Simulation summary

Σ3 (552)/(112) [1$\bar{1}$0] asymmetric tilt GB in bcc Ta
functional: r2SCAN
remark: not checked against measurements
ideal brittle fracture energy of the perfect lattice on the GB planes: 5.73 J m-2